First-principles data

When NbGa12 (Im-3) is calculated with HSE06 hybrid DFT, the calculated band gap is 0.00 eV. When CaAl2O4 (P21/m) is calculated with HSE06 hybrid DFT, the calculated band gap is 6.90 eV. When AlSiO3 (P-31m) (+1% uniaxial strain along [1-100]) is calculated with HSE06 hybrid DFT, the calculated band gap is 6.78 eV. When LiCa5Ag5Sn (Imm2) is calculated with GGA-PBEsol, the calculated band gap is 0.00 eV. We ran BEEF-vdW on Sb4S3 (R-3m) (-1% biaxial strain in the (0001) plane) and found that its calculated band gap is 0.00 eV. We ran HSE06+D3 on C4Cl3CoO4Pb (R3) (on the lattice of C4Cl3CoO4Ge) and found that its calculated band gap is 3.46 eV. When Ba2LuScAu2Te6 (C2/m) is calculated with HSE06 hybrid DFT, the calculated band gap is 0.95 eV. We ran HSEsol on In2B2NAs3 (Amm2) (at 9 GPa) and found that its calculated band gap is 0.00 eV. When Mg2Hf2SbAs (Cmcm) (+1% biaxial strain in the (001) plane, other dimensions held) is calculated with HSE06 hybrid DFT, the calculated band gap is 0.00 eV. We ran HSE06 hybrid DFT on Mg2PbZnTe4 (Pm) (+1% uniaxial strain along [100]) and found that its calculated band gap is 1.24 eV. We ran HSE06 hybrid DFT on Ca2AlBiO6 (Fm-3m) and found that its calculated band gap is 2.45 eV. When L10 VPt is calculated with HSE06 hybrid DFT, the calculated band gap is 0.00 eV.